Computed values

Q: What does PET-OMat-S (machine-learned potential) give for trigonal Ta₂Nb₂CN₃ (P3m1) (remark: doubtful: the cell and its end members may not have kept one structure)?
A: The enthalpy of mixing ΔH_mix from the P6̄m2 end members TaNbN₂ and TaNbC₂ is -18.87 meV atom⁻¹.